DFT results

B3LYP predicts that ordered Sn0.0625Si0.9375S2 (I-4) has a formation energy per atom of -0.67 eV per atom.

HSE06 gives MgSn2O3 (Pnma) a formation energy per atom of -1.68 eV per atom.

r2SCAN gives HfCuGeAs (P4/nmm) a formation energy per atom of -0.57 eV per atom.

PBEsol predicts that Au2Ga (Cmc21) has a formation energy per atom of -0.18 eV per atom.

r2SCAN gives Mg2CdZn2Se5 (Imm2) a formation energy per atom of -1.07 eV per atom.

r2SCAN predicts that Zr10Al6N (P-31m) (no spin) has a formation energy per atom of -0.61 eV per atom.

HSE06 gives ordered AgIn0.5Ga0.5O2 (P-3m1) a formation energy per atom of -1.13 eV per atom.

r2SCAN predicts that UFe2Ge2 (I4/mmm) has a formation energy per atom of -0.27 eV per atom.